NaP4N7 (space group C2/c) was studied in DFT-r2SCAN, where its rms vibrational amplitude of Na in the a direction at 298 K equals 0.110 Å, its r.m.s. amplitude of vibration of sodium parallel to the b axis at 298 K equals 0.117 Å, its root-mean-square displacement of sodium along the c axis at 298 K equals 0.112 Å, its rms vibrational amplitude of P in the a direction at 298 K equals 0.056 Å, its r.m.s. amplitude of vibration of phosphorus parallel to the b axis at 298 K equals 0.054 Å and its root-mean-square displacement of phosphorus along the c axis at 298 K equals 0.052 Å.

rhombohedral RbHoO2 (space group R-3m, rhombohedral) was studied in DFT-r2SCAN, where its root-mean-square displacement of rubidium along the c axis at 298 K equals 0.100 Å, its √⟨u_⊥c²⟩ of Rb at 298 K equals 0.106 Å, its root-mean-square displacement of holmium along the c axis at 298 K equals 0.074 Å, its √⟨u_⊥c²⟩ of Ho at 298 K equals 0.061 Å, its root-mean-square displacement of oxygen along the c axis at 298 K equals 0.083 Å and its √⟨u_⊥c²⟩ of O at 298 K equals 0.078 Å.

monoclinic Lu15ScO24 (space group C2, monoclinic) was studied in DFT-r2SCAN, where its rms vibrational amplitude of O in the a direction at 298 K equals 0.072 Å, its r.m.s. amplitude of vibration of oxygen parallel to the b axis at 298 K equals 0.072 Å and its root-mean-square displacement of oxygen along the c axis at 298 K equals 0.072 Å.

Within r2SCAN+rVV10, tetragonal ZnInAlSe4 (space group I-4, tetragonal) is found to have a root-mean-square displacement of selenium along the c axis at 298 K of 0.106 Å and a √⟨u_⊥c²⟩ of Se at 298 K of 0.107 Å.

Within r2SCAN+rVV10, monoclinic Ag2CdP2S6 (space group C2/c, monoclinic) is found to have an rms vibrational amplitude of P in the a direction at 298 K of 0.092 Å, a r.m.s. amplitude of vibration of phosphorus parallel to the b axis at 298 K of 0.093 Å, a root-mean-square displacement of phosphorus along the c axis at 298 K of 0.120 Å, an rms vibrational amplitude of S in the a direction at 298 K of 0.108 Å, a r.m.s. amplitude of vibration of sulfur parallel to the b axis at 298 K of 0.110 Å and a root-mean-square displacement of sulfur along the c axis at 298 K of 0.138 Å.

orthorhombic Ca4Bi6O13 (space group Amm2, orthorhombic) was studied in DFT-r2SCAN, where its rms vibrational amplitude of O in the a direction at 298 K equals 0.124 Å, its r.m.s. amplitude of vibration of oxygen parallel to the b axis at 298 K equals 0.116 Å and its root-mean-square displacement of oxygen along the c axis at 298 K equals 0.101 Å.

perovskite CaHfS3 was studied in DFT-r2SCAN, where its rms vibrational amplitude of Ca in the a direction at 298 K equals 0.094 Å, its r.m.s. amplitude of vibration of calcium parallel to the b axis at 298 K equals 0.128 Å, its root-mean-square displacement of calcium along the c axis at 298 K equals 0.114 Å, its rms vibrational amplitude of Hf in the a direction at 298 K equals 0.079 Å, its r.m.s. amplitude of vibration of hafnium parallel to the b axis at 298 K equals 0.081 Å and its root-mean-square displacement of hafnium along the c axis at 298 K equals 0.086 Å.

Within DFT-r2SCAN, bodieite (Bi2(SO4)(TeO3)2) is found to have an rms vibrational amplitude of Bi in the a direction at 298 K of 0.129 Å, a r.m.s. amplitude of vibration of bismuth parallel to the b axis at 298 K of 0.106 Å, a root-mean-square displacement of bismuth along the c axis at 298 K of 0.098 Å, an rms vibrational amplitude of Te in the a direction at 298 K of 0.105 Å, a r.m.s. amplitude of vibration of tellurium parallel to the b axis at 298 K of 0.113 Å and a root-mean-square displacement of tellurium along the c axis at 298 K of 0.093 Å.

Within DFT-r2SCAN, monoclinic Sc2O2(SeO3) (space group P2_1/c, monoclinic) is found to have an rms vibrational amplitude of O in the a direction at 298 K of 0.093 Å, a r.m.s. amplitude of vibration of oxygen parallel to the b axis at 298 K of 0.101 Å and a root-mean-square displacement of oxygen along the c axis at 298 K of 0.090 Å.

Within r2SCAN+rVV10, orthorhombic Ba4Te3Se (space group Cmmm, orthorhombic) is found to have an rms vibrational amplitude of Ba in the a direction at 298 K of 0.111 Å, a r.m.s. amplitude of vibration of barium parallel to the b axis at 298 K of 0.114 Å, a root-mean-square displacement of barium along the c axis at 298 K of 0.110 Å, an rms vibrational amplitude of Te in the a direction at 298 K of 0.110 Å, a r.m.s. amplitude of vibration of tellurium parallel to the b axis at 298 K of 0.113 Å and a root-mean-square displacement of tellurium along the c axis at 298 K of 0.110 Å.

Within DFT-r2SCAN, tetragonal BaSr2GaO4F (space group I4/mcm, tetragonal) is found to have a root-mean-square displacement of barium along the c axis at 298 K of 0.080 Å, a √⟨u_⊥c²⟩ of Ba at 298 K of 0.088 Å, a root-mean-square displacement of strontium along the c axis at 298 K of 0.077 Å, a √⟨u_⊥c²⟩ of Sr at 298 K of 0.073 Å, a root-mean-square displacement of gallium along the c axis at 298 K of 0.058 Å and a √⟨u_⊥c²⟩ of Ga at 298 K of 0.071 Å.

Within DFT-r2SCAN, trigonal MgZnSeS (space group P3m1, trigonal) is found to have a root-mean-square displacement of sulfur along the c axis at 298 K of 0.099 Å and a √⟨u_⊥c²⟩ of S at 298 K of 0.098 Å.

tetragonal CrMnAs (space group P4/nmm, tetragonal) was studied in DFT-r2SCAN, where its root-mean-square displacement of chromium along the c axis at 298 K equals 0.082 Å, its √⟨u_⊥c²⟩ of Cr at 298 K equals 0.093 Å, its root-mean-square displacement of manganese along the c axis at 298 K equals 0.085 Å, its √⟨u_⊥c²⟩ of Mn at 298 K equals 0.112 Å, its root-mean-square displacement of arsenic along the c axis at 298 K equals 0.078 Å and its √⟨u_⊥c²⟩ of As at 298 K equals 0.091 Å.

Within DFT-r2SCAN, tetragonal Rb2HgO2 (space group I4/mmm, tetragonal) is found to have a root-mean-square displacement of rubidium along the c axis at 298 K of 0.138 Å, a √⟨u_⊥c²⟩ of Rb at 298 K of 0.140 Å, a root-mean-square displacement of mercury along the c axis at 298 K of 0.124 Å, a √⟨u_⊥c²⟩ of Hg at 298 K of 0.135 Å, a root-mean-square displacement of oxygen along the c axis at 298 K of 0.129 Å and a √⟨u_⊥c²⟩ of O at 298 K of 0.156 Å.

monoclinic CaBe(PO4)F (space group P2_1/c, monoclinic) was studied in DFT-r2SCAN, where its rms vibrational amplitude of Ca in the a direction at 298 K equals 0.082 Å, its r.m.s. amplitude of vibration of calcium parallel to the b axis at 298 K equals 0.084 Å, its root-mean-square displacement of calcium along the c axis at 298 K equals 0.080 Å, its rms vibrational amplitude of Be in the a direction at 298 K equals 0.083 Å, its r.m.s. amplitude of vibration of beryllium parallel to the b axis at 298 K equals 0.078 Å and its root-mean-square displacement of beryllium along the c axis at 298 K equals 0.075 Å.

Within r2SCAN+U, monoclinic CeB4O6(OH)2Cl (space group Cc, monoclinic) is found to have an rms vibrational amplitude of B in the a direction at 298 K of 0.067 Å, a r.m.s. amplitude of vibration of boron parallel to the b axis at 298 K of 0.066 Å, a root-mean-square displacement of boron along the c axis at 298 K of 0.089 Å, an rms vibrational amplitude of O in the a direction at 298 K of 0.080 Å, a r.m.s. amplitude of vibration of oxygen parallel to the b axis at 298 K of 0.077 Å and a root-mean-square displacement of oxygen along the c axis at 298 K of 0.103 Å.

rhombohedral NiGe(BO3)2 (space group R-3, rhombohedral) was studied in r2SCAN+U, where its root-mean-square displacement of nickel along the c axis at 298 K equals 0.065 Å, its √⟨u_⊥c²⟩ of Ni at 298 K equals 0.060 Å, its root-mean-square displacement of germanium along the c axis at 298 K equals 0.056 Å, its √⟨u_⊥c²⟩ of Ge at 298 K equals 0.050 Å, its root-mean-square displacement of boron along the c axis at 298 K equals 0.070 Å and its √⟨u_⊥c²⟩ of B at 298 K equals 0.057 Å.

monoclinic Ca6Ni5O15 (space group P2_1, monoclinic) was studied in r2SCAN+U, where its rms vibrational amplitude of Ca in the a direction at 298 K equals 0.086 Å, its r.m.s. amplitude of vibration of calcium parallel to the b axis at 298 K equals 0.079 Å, its root-mean-square displacement of calcium along the c axis at 298 K equals 0.091 Å, its rms vibrational amplitude of Ni in the a direction at 298 K equals 0.063 Å, its r.m.s. amplitude of vibration of nickel parallel to the b axis at 298 K equals 0.064 Å and its root-mean-square displacement of nickel along the c axis at 298 K equals 0.063 Å.

Within DFT-r2SCAN, Mg3MoN4 (space group C2/m) is found to have an rms vibrational amplitude of Mg in the a direction at 298 K of 0.079 Å, a r.m.s. amplitude of vibration of magnesium parallel to the b axis at 298 K of 0.072 Å, a root-mean-square displacement of magnesium along the c axis at 298 K of 0.074 Å, an rms vibrational amplitude of Mo in the a direction at 298 K of 0.061 Å, a r.m.s. amplitude of vibration of molybdenum parallel to the b axis at 298 K of 0.055 Å and a root-mean-square displacement of molybdenum along the c axis at 298 K of 0.055 Å.

monoclinic As2SeS2 (space group P2_1/c, monoclinic) was studied in r2SCAN+rVV10, where its rms vibrational amplitude of As in the a direction at 298 K equals 0.136 Å, its r.m.s. amplitude of vibration of arsenic parallel to the b axis at 298 K equals 0.125 Å, its root-mean-square displacement of arsenic along the c axis at 298 K equals 0.111 Å, its rms vibrational amplitude of Se in the a direction at 298 K equals 0.145 Å, its r.m.s. amplitude of vibration of selenium parallel to the b axis at 298 K equals 0.116 Å and its root-mean-square displacement of selenium along the c axis at 298 K equals 0.119 Å.

Within r2SCAN+rVV10, SrCaSn2Te4 (space group P2/m) is found to have an rms vibrational amplitude of Sn in the a direction at 298 K of 0.139 Å, a r.m.s. amplitude of vibration of tin parallel to the b axis at 298 K of 0.135 Å, a root-mean-square displacement of tin along the c axis at 298 K of 0.136 Å, an rms vibrational amplitude of Te in the a direction at 298 K of 0.112 Å, a r.m.s. amplitude of vibration of tellurium parallel to the b axis at 298 K of 0.106 Å and a root-mean-square displacement of tellurium along the c axis at 298 K of 0.109 Å.

Within DFT-r2SCAN, orthorhombic K3LiSi4 (space group Pnma, orthorhombic) is found to have an rms vibrational amplitude of K in the a direction at 298 K of 0.171 Å, a r.m.s. amplitude of vibration of potassium parallel to the b axis at 298 K of 0.207 Å, a root-mean-square displacement of potassium along the c axis at 298 K of 0.165 Å, an rms vibrational amplitude of Li in the a direction at 298 K of 0.162 Å, a r.m.s. amplitude of vibration of lithium parallel to the b axis at 298 K of 0.173 Å and a root-mean-square displacement of lithium along the c axis at 298 K of 0.210 Å.

triclinic ZnV2Te2O10 (space group P-1, triclinic) was studied in DFT-r2SCAN, where its rms vibrational amplitude of Zn in the a direction at 298 K equals 0.089 Å, its r.m.s. amplitude of vibration of zinc parallel to the b axis at 298 K equals 0.093 Å, its root-mean-square displacement of zinc along the c axis at 298 K equals 0.082 Å, its rms vibrational amplitude of V in the a direction at 298 K equals 0.076 Å, its r.m.s. amplitude of vibration of vanadium parallel to the b axis at 298 K equals 0.070 Å and its root-mean-square displacement of vanadium along the c axis at 298 K equals 0.072 Å.

rhombohedral Hf3TiN4 (space group R-3m, rhombohedral) was studied in DFT-r2SCAN, where its root-mean-square displacement of hafnium along the c axis at 298 K equals 0.054 Å, its √⟨u_⊥c²⟩ of Hf at 298 K equals 0.052 Å, its root-mean-square displacement of titanium along the c axis at 298 K equals 0.061 Å, its √⟨u_⊥c²⟩ of Ti at 298 K equals 0.067 Å, its root-mean-square displacement of nitrogen along the c axis at 298 K equals 0.060 Å and its √⟨u_⊥c²⟩ of N at 298 K equals 0.060 Å.

rhombohedral Ba3Te2O9 (space group R-3c, rhombohedral) was studied in DFT-r2SCAN, where its root-mean-square displacement of barium along the c axis at 298 K equals 0.141 Å, its √⟨u_⊥c²⟩ of Ba at 298 K equals 0.097 Å, its root-mean-square displacement of tellurium along the c axis at 298 K equals 0.128 Å, its √⟨u_⊥c²⟩ of Te at 298 K equals 0.074 Å, its root-mean-square displacement of oxygen along the c axis at 298 K equals 0.139 Å and its √⟨u_⊥c²⟩ of O at 298 K equals 0.101 Å.

Within r2SCAN+rVV10, AgInGeTe4 (space group I-4) is found to have a root-mean-square displacement of tellurium along the c axis at 298 K of 0.125 Å and a √⟨u_⊥c²⟩ of Te at 298 K of 0.121 Å.

Within DFT-r2SCAN, CaGeF6 (space group R-3) is found to have a root-mean-square displacement of calcium along the c axis at 298 K of 0.106 Å, a √⟨u_⊥c²⟩ of Ca at 298 K of 0.115 Å, a root-mean-square displacement of germanium along the c axis at 298 K of 0.093 Å, a √⟨u_⊥c²⟩ of Ge at 298 K of 0.103 Å, a root-mean-square displacement of fluorine along the c axis at 298 K of 0.148 Å and a √⟨u_⊥c²⟩ of F at 298 K of 0.147 Å.

Within DFT-r2SCAN, LiSrAlF6 (LiSAF) is found to have a root-mean-square displacement of lithium along the c axis at 298 K of 0.139 Å, a √⟨u_⊥c²⟩ of Li at 298 K of 0.116 Å, a root-mean-square displacement of strontium along the c axis at 298 K of 0.082 Å, a √⟨u_⊥c²⟩ of Sr at 298 K of 0.106 Å, a root-mean-square displacement of aluminum along the c axis at 298 K of 0.096 Å and a √⟨u_⊥c²⟩ of Al at 298 K of 0.088 Å.

Within r2SCAN+rVV10, orthorhombic Ba2SnSb2 (space group Cmc2_1, orthorhombic) is found to have an rms vibrational amplitude of Sb in the a direction at 298 K of 0.110 Å, a r.m.s. amplitude of vibration of antimony parallel to the b axis at 298 K of 0.126 Å and a root-mean-square displacement of antimony along the c axis at 298 K of 0.128 Å.

trigonal Sr2ZnCoO2Se2 (space group P3m1, trigonal) was studied in DFT-r2SCAN, where its root-mean-square displacement of oxygen along the c axis at 298 K equals 0.097 Å, its √⟨u_⊥c²⟩ of O at 298 K equals 0.102 Å, its root-mean-square displacement of selenium along the c axis at 298 K equals 0.099 Å and its √⟨u_⊥c²⟩ of Se at 298 K equals 0.092 Å.

Within r2SCAN+rVV10, monoclinic Ba2P2Se6 (space group P2_1/c, monoclinic) is found to have an rms vibrational amplitude of Se in the a direction at 298 K of 0.125 Å, a r.m.s. amplitude of vibration of selenium parallel to the b axis at 298 K of 0.138 Å and a root-mean-square displacement of selenium along the c axis at 298 K of 0.118 Å.

Within DFT-r2SCAN, tetragonal RbLa9Ir4O24 (space group I4/m, tetragonal) is found to have a root-mean-square displacement of oxygen along the c axis at 298 K of 0.086 Å and a √⟨u_⊥c²⟩ of O at 298 K of 0.104 Å.